Simulation summary

Within HSE06, O vacancy with 2 added F atoms near the amorphous SiO₂/amorphous InGaZnO₄ interface (5.6 Å into the amorphous SiO2 from interface 1) (remark: one site in one model; a lower state of another sort isn't counted; the defect moves or rebonds away from this site; not checked against measurements) is found to have a binding energy of 2 F atoms relative to separate interstitials 3.8 Å into amorphous SiO₂ (positive if bound), Fermi level at the amorphous InGaZnO₄ valence-band edge of 4.22 eV.